Simulation summary

Calculations on LaPd5 in P6/mmm with DFT (PBEsol) yield a net magnetization of 0.0 μ_B/atom.

Calculations on Hf5TlB8Bi in P3m1 with DFT (PBEsol) yield a mean atomic volume of 13 Å³/atom.

With hybrid DFT (HSE06), we obtain for hexagonal C40 titanium disilicide a calculated energy band gap of 0.0 eV. Experimentally, TiSi2 (face-centred orthorhombic, Fddd) has a band gap of 0 eV (a metal, no gap).

With hybrid DFT (HSE06), we obtain for Na2Si2O5 (sodium disilicate) in I-4c2 a calculated minimum vertical gap between the valence and conduction bands of 5.46 eV.